DFT results

| formula | symmetry | theory | mean electronic relative permittivity | long-wavelength refractive index (mean over directions) | birefringence (extraordinary less ordinary index) |
|---|---|---|---|---|---|
| Cs₂KYNb₂O₈ | #156 | DFT (PBEsol) | 3.372 | 1.836 | 0.007 |